Calculated properties

Zn substituting for Al at the Σ3 (111)[1-10] symmetric tilt grain boundary in CsCl-type RhAl (one solute atom per 0.61 nm²) was studied in RPBE (remark: not checked against measurements), where its segregation energy from a substitutional site in bulk RhAl (negative if bound) (most stable site) equals -0.12 eV.